Compound; Case; Theory; Remark; Result
reaction of Co(tmeda)Cl2 with O in the gas phase to form Co(CH3N(CH2)CH2CH2N(CH3)CH3)Cl2 + OH; tmeda: tetramethylethylenediamine; ωB97M-V//ωB97X-D3(BJ); "this method missed its lab check on activation energies; spin-contaminated; a far lower saddle may exist"; enthalpy of activation at 298 K (doublet pathway, from separated reactants) -32.8 kJ mol⁻¹
gas-phase reaction Nb(CH3O)Cl4 + CH3OH → Nb(CH3O)2Cl3 + HCl; -; r²SCAN-D4//ωB97X-D3(BJ); the same calculation in ωB97M-V missed its lab check on activation energies; Δ‡H at 298 K (singlet PES, referenced to separated reactants) -19.4 kJ mol⁻¹
the gas-phase protolysis SiCl4 + CH3CH2OH → SiCl3OCH2CH3 + HCl; -; PBE0-D3(BJ)//ωB97X-D3(BJ); "the same calculation in ωB97M-V missed its lab check on activation energies; part of the path wasn't followed, so the barrier may be higher"; Δ‡H at 298 K (singlet PES, referenced to separated reactants) 54.3 kJ mol⁻¹
gas-phase abstraction Pt(CH3)2(cod) + O → Pt(CH2)(CH3)(cod) + OH; cod: 1,5-cyclooctadiene; r²SCAN-D4//ωB97X-D3(BJ); "the same calculation in ωB97M-V missed its lab check on activation energies; the saddle lies below the separated products"; ΔH‡(298 K) relative to separated reactants on the triplet surface -57.9 kJ mol⁻¹